InGaZnO$_{4}$ in a low-density amorphous state at 4.75 g/cm³, Ga atom (bonded to 4 O; 3.72 Å from the defect) at an O vacancy holding one H (charge -1; as H on metal; the missing O was bonded to 1 In, 1 Ga and 1 Zn; nearest metals In at 2.0 Å, Zn at 2.0 Å, Ga at 2.0 Å, Ga at 3.0 Å and Zn at 3.7 Å) / HSE06 on r2SCAN geometries (remark: such values missed their lab check; a learned potential made the glass; it may ionize in a larger cell; metals trap two of the electrons, and in HSE06 such forms are almost never as stable as charge +1) / gallium-71 quadrupolar coupling C_Q -14.3 MHz